the (001) surface of non-polar orthorhombic (Pbcn) HfO2, with water at a chemical potential of -1.5 eV from a free molecule's energy at 0 K, lowest termination found | r2SCAN+rVV10 (remark: not checked against measurements) | water coverage: 7.2 H2O per nm²
C14 MoBe2 (P63/mmc), r2SCAN structure | hybrid DFT (HSE06) | mean Fermi velocity v<sub>F</sub>: 4.90 ×10⁵ m/s